compound & symmetry & case & theory & remark & result \\
\hline
beta-Si3N4 & P63/m & Mg on Si's site next to O on N's site, charge 0, spin 1/2, on the N site with 3 Si at a mean 1.74 Å, about C1 symmetry, nucleus: N with 3 Si at 1.74 to 1.77 Å, 2.85 Å from the atom with the most spin & HSE06 & - & principal ¹⁴N hyperfine value (smallest in size) 1.25 MHz; principal ¹⁴N hyperfine value (middle in size) 1.26 MHz; principal ¹⁴N hyperfine value (largest in size) 16.8 MHz; core-polarization part of the isotropic ¹⁴N hyperfine coupling -5.02 MHz \\
atomic H adsorbed on GaN(0001), with H on three in four of the top Ga atoms & - & coverage 0.95 per nm² & HSE06-D3//r2SCAN+rVV10 & not checked against measurements; the slab has an unscreened polarization field; at best metastable, as a reacted form is lower in r2SCAN+rVV10; a bond of the surface opens & adsorption energy (negative if bound) -0.94 eV; adsorption energy (against half a free H2 molecule) 1.32 eV \\
OH-terminated α-cristobalite SiO$_2$(101) bearing 4.9 single Si–OH groups per square nanometer & - & Mo atom (in C8H19MoN2O; bonded to 2 N and O, and to O of the surface) of the adsorbed product of the step O-Mo(NtBu)2(NMe2)* + H2O → O-Mo(NtBu)2(OH)* + HNMe2 (earlier: Mo(NtBu)2(NMe2)2 binds at O-H and loses NMe2 as HNMe2), adsorption density 0.61 nm⁻² & HSE06 ΔSCF on r2SCAN+rVV10 geometries & its lab check passed, but had no case like this; its calibration, in a metal, may not carry over; the product may have lower forms; less sure for a transition metal in a compound & core-level Mo 3d5/2 binding energy (from the vacuum level of the adsorbate-free surface, calibrated to one measured line) 237.39 eV \\
zincblende GeSi & - & Si-site Er (ErSi) & HSE06 & not converged with the cell's size; a charge may not be stable; not checked against measurements; 4f levels left out & transition level above valence band (+1/0) 0.22 eV; transition level below conduction band (+1/0) 0.87 eV; transition level above valence band (0/-1) 0.38 eV; transition level below conduction band (0/-1) 0.71 eV \\
hydrogenated amorphous silicon carbonitride (a-SiCN:H, 39 at.% H, Si$_{36}$N$_{22}$C$_{28}$H$_{54}$ cell) & - & one NO molecule, diffusion bottleneck in a single cell, its center 1.95 Å from the closest atom of the guest-free glass, closest contact d(N–H) = 2.12 Å & PBE0-D3(BJ) on r2SCAN+rVV10 geometries & not checked against measurements; the glass is a bond-switching model; the search can miss sites where the gas takes an electron or reacts & barrier to permeation (highest point of the easiest path through the glass, relative to the free gas) 0.26 eV; barrier to diffusion (highest point of the easiest path through the glass, relative to the lowest site) 0.45 eV \\
dissociative attachment process e + SiHClI → Cl + SiHI⁻ in the gas phase & - & - & r2SCAN-D4//ωB97X-D3(BJ) & not checked against measurements & thermochemical threshold energy at 0 K 1.94 eV \\
AbA-BcB-AbA-BcB-AbA-stacked 5-layer WSe$_2$ & - & stacking listed bottom to top, anions in uppercase & HSE06 on r2SCAN+rVV10 geometries & not checked against measurements & conduction band minimum relative to the vacuum above (at 0.56 of the way from Γ to K) -3.570 eV; share of the conduction band minimum on layer 1 from the bottom 9 %; share of the conduction band minimum on layer 2 from the bottom 22 %; share of the conduction band minimum on layer 3 from the bottom 37 %; share of the conduction band minimum on layer 4 from the bottom 22 %; share of the conduction band minimum on layer 5 from the bottom 9 % \\
interstitial H near the a-SiO$_2$/a-InGaZnO$_4$ interface & - & d = 4.0 Å from interface 2 into a-InGaZnO$_4$, bonding: 1 O (q = +1), 1 Ga (q = -1) & HSE06 & one site in one model; its depth differs with its charge; this method missed its lab check & effective correlation energy U (charge 0) -4.28 eV \\